DFT results

transition-state theory on RPBE with r²SCAN+rVV10's prefactor run on a single Pt adatom at a close-packed step of Ir(100) (remark: the same calculation in r2SCAN+rVV10 missed its lab check on barriers; the prefactor is assumed, and may be tenfold off) finished: per-path rate constant for interlayer exchange down the step at 25 °C = 7.8e-15 s⁻¹, per-path rate constant for interlayer exchange down the step at 100 °C = 1.6e-09 s⁻¹, per-path rate constant for interlayer exchange down the step at 250 °C = 0.0018 s⁻¹, per-path rate constant for interlayer exchange down the step at 400 °C = 4.0 s⁻¹
transition-state theory on RPBE with PBEsol's prefactor run on isolated Sn adatom at the B-type step (triangular microfacet) on Rh(111) (remark: the same calculation in r2SCAN+rVV10 missed its lab check on barriers; the prefactor is assumed, and may be tenfold off) finished: per-path rate constant for interlayer exchange down the step at 25 °C = 590 s⁻¹, per-path rate constant for interlayer exchange down the step at 100 °C = 46000 s⁻¹, per-path rate constant for interlayer exchange down the step at 250 °C = 6.6e+06 s⁻¹, per-path rate constant for interlayer exchange down the step at 400 °C = 1e+08 s⁻¹
transition-state theory on RPBE with r²SCAN+rVV10's prefactor run on Ir adatom at a close-packed Ag(100) step (remark: the same calculation in r2SCAN+rVV10 missed its lab check on barriers; the adatom is metastable, as it's lower once it enters or rearranges the surface; the prefactor is assumed, and may be tenfold off) finished: per-path rate constant for interlayer exchange down the step at 25 °C = 4.7e+08 s⁻¹, per-path rate constant for interlayer exchange down the step at 100 °C = 2.8e+09 s⁻¹, per-path rate constant for interlayer exchange down the step at 250 °C = 2.2e+10 s⁻¹, per-path rate constant for interlayer exchange down the step at 400 °C = 6.7e+10 s⁻¹
transition-state theory on r²SCAN+rVV10 with PBEsol's prefactor run on single Sn adatom at a type-A step edge (square microfacet) of Ru(0001) (remark: this method missed its lab check on barriers; the program warned about an electronic state; the slab's magnetism may be an artefact; the prefactor is assumed, and may be tenfold off) finished: per-path rate constant for interlayer exchange down the step at 25 °C = 0.48 s⁻¹, per-path rate constant for interlayer exchange down the step at 100 °C = 150 s⁻¹, per-path rate constant for interlayer exchange down the step at 250 °C = 110000 s⁻¹, per-path rate constant for interlayer exchange down the step at 400 °C = 4.3e+06 s⁻¹
transition-state theory on PBEsol run on single Sb adatom at a type-A step edge (square microfacet) of Pd(111) (remark: the same calculation in r2SCAN+rVV10 missed its lab check on barriers; the prefactor is assumed, and may be tenfold off) finished: per-path rate constant for interlayer exchange down the step at 25 °C = 2.7e+09 s⁻¹, per-path rate constant for interlayer exchange down the step at 100 °C = 1e+10 s⁻¹, per-path rate constant for interlayer exchange down the step at 250 °C = 4.8e+10 s⁻¹
transition-state theory on r²SCAN+rVV10 run on a single Mg adatom at an A step (with a square microfacet) of Mg(0001) (remark: this method missed its lab check on barriers; the prefactor is assumed, and may be tenfold off; only a scale, as the barrier is under 3 kT) finished: per-path rate constant for interlayer exchange down the step at 25 °C = 1e+12 s⁻¹, per-path rate constant for interlayer exchange down the step at 100 °C = 1e+12 s⁻¹, per-path rate constant for interlayer exchange down the step at 250 °C = 1.1e+12 s⁻¹, per-path rate constant for interlayer exchange down the step at 400 °C = 1.1e+12 s⁻¹
transition-state theory on r²SCAN+rVV10 with PBEsol's prefactor run on single Ta adatom at a type-A step edge (square microfacet) of Pt(111) (remark: this method missed its lab check on barriers; the adatom is metastable, as it's lower once it enters or rearranges the surface; the program warned about an electronic state; the slab's magnetism may be an artefact; the prefactor is assumed, and may be tenfold off; only a scale, as the barrier is under 3 kT) finished: per-path rate constant for interlayer exchange down the step at 25 °C = 2.6e+12 s⁻¹, per-path rate constant for interlayer exchange down the step at 100 °C = 2.7e+12 s⁻¹, per-path rate constant for interlayer exchange down the step at 250 °C = 2.8e+12 s⁻¹, per-path rate constant for interlayer exchange down the step at 400 °C = 2.9e+12 s⁻¹
transition-state theory on PBEsol with r²SCAN+rVV10's prefactor run on single Rh adatom at a type-A step edge (square microfacet) of Os(0001) (remark: the same calculation in r2SCAN+rVV10 missed its lab check on barriers; the prefactor is assumed, and may be tenfold off) finished: per-path rate constant for interlayer exchange down the step at 25 °C = 2.5e-10 s⁻¹, per-path rate constant for interlayer exchange down the step at 100 °C = 7.3e-06 s⁻¹, per-path rate constant for interlayer exchange down the step at 250 °C = 0.88 s⁻¹, per-path rate constant for interlayer exchange down the step at 400 °C = 580 s⁻¹
transition-state theory on RPBE with r²SCAN+rVV10's prefactor run on single Hf adatom at a type-A step edge (square microfacet) of Re(0001) (remark: the same calculation in r2SCAN+rVV10 missed its lab check on barriers; the prefactor is assumed, and may be tenfold off) finished: per-path rate constant for interlayer exchange down the step at 25 °C = 0.059 s⁻¹, per-path rate constant for interlayer exchange down the step at 100 °C = 29 s⁻¹, per-path rate constant for interlayer exchange down the step at 250 °C = 34000 s⁻¹, per-path rate constant for interlayer exchange down the step at 400 °C = 1.7e+06 s⁻¹
transition-state theory on RPBE with PBEsol's prefactor run on isolated Zn adatom at the B-type step (triangular microfacet) on Hf(0001) (remark: the same calculation in r2SCAN+rVV10 missed its lab check on barriers; the prefactor is assumed, and may be tenfold off) finished: per-path rate constant for interlayer exchange down the step at 25 °C = 0.80 s⁻¹, per-path rate constant for interlayer exchange down the step at 100 °C = 260 s⁻¹, per-path rate constant for interlayer exchange down the step at 250 °C = 180000 s⁻¹, per-path rate constant for interlayer exchange down the step at 400 °C = 7.1e+06 s⁻¹
transition-state theory on PBEsol with r²SCAN+rVV10's prefactor run on isolated Ag adatom at the B-type step (triangular microfacet) on Zn(0001) (remark: the same calculation in r2SCAN+rVV10 missed its lab check on barriers; the prefactor is assumed, and may be tenfold off; only a scale, as the barrier is under 3 kT) finished: per-path rate constant for interlayer exchange down the step at 25 °C = 1.1e+12 s⁻¹, per-path rate constant for interlayer exchange down the step at 100 °C = 1.1e+12 s⁻¹, per-path rate constant for interlayer exchange down the step at 250 °C = 1.1e+12 s⁻¹, per-path rate constant for interlayer exchange down the step at 400 °C = 1.2e+12 s⁻¹
transition-state theory on PBEsol with r²SCAN+rVV10's prefactor run on single In adatom at a type-A step edge (square microfacet) of Al(111) (remark: the same calculation in r2SCAN+rVV10 missed its lab check on barriers; the prefactor is assumed, and may be tenfold off; only a scale, as the barrier is under 3 kT) finished: per-path rate constant for interlayer exchange down the step at 400 °C = 4.9e+10 s⁻¹